Calculated properties

ordered SrSe0.5Te0.5 [No. 166] by hybrid DFT (HSE06) -> calculated bandgap 2.56 eV
AgZn2InS4 [No. 121] by mTASK -> calculated bandgap 2.57 eV [measured: Ag0.5In0.5ZnS2 (alloy): optical gap = 1.95 eV (solid solution of ZnS and AgInS2)]
ZrIrCu [Cmcm] by AM05 -> calculated bandgap 0.00 eV
ordered TaTiGe0.5Si0.5 [No. 99], applied [110]–[001] shear of +0.75% by HISS+SOC -> calculated bandgap 0.00 eV
double perovskite Cs2AgInF6 [Fm-3m] by hybrid DFT (HSE06) -> calculated bandgap 4.21 eV
Ti5TaSb2 [No. 115] by hybrid DFT (HSE06) -> calculated bandgap 0.00 eV
SrAgBi [No. 36] by HSE03+SOC -> calculated bandgap 0.00 eV
Ta3HfV2C6 [No. 99] by OFR2 -> calculated bandgap 0.00 eV
ordered In0.5Ga0.5P0.5As0.5 [No. 25], uniaxial [001] strain of -1.2% by hybrid DFT (HSE06) -> calculated bandgap 1.17 eV
Ta3Ru [No. 123] by AM05 -> calculated bandgap 0.00 eV
HfTe [No. 129] by r2SCAN+D3(BJ) -> calculated bandgap 0.00 eV
Li2CaGeSe2S2 [Fmm2] by DFT (r2SCAN) -> calculated bandgap 2.03 eV
Ar [No. 223], under an applied pressure of 3 GPa by RS-DDH -> calculated bandgap 13.41 eV [measured: Ar (solid, Fm-3m) at ambient pressure: band gap = 14.16 eV (4.2 K, exciton absorption series limit)]
Sr3S2Se [No. 164], using the Ba3S2Se cell parameters by B3LYP -> calculated bandgap 3.82 eV
SrRu2S4O2 [No. 5], (001)-plane biaxial strain: +2% by AM05 -> calculated bandgap 0.00 eV
K2PtSeS [No. 15] by hybrid DFT (HSE06) -> calculated bandgap 2.15 eV